Q: What does ωB97M-V//ωB97X-D3(BJ) give for gaseous SiCl2(NCO) (name: dichloro(isocyanato)silicon) (remark: not checked against measurements)?
A: The vertical ionization energy is 8.85 eV, the adiabatic ionization energy is 7.51 eV, the vertical electron affinity is 1.93 eV, the adiabatic electron affinity is 3.00 eV and the anion vertical detachment energy is 3.83 eV.